Simulation summary

francium bismuth antimonide (Fr₉BiSb₂) (space group Immm) / HSE / E_mix (ref. Fr₃Bi and Fr₃Sb, both Fm3̄m) 0.272 meV/atom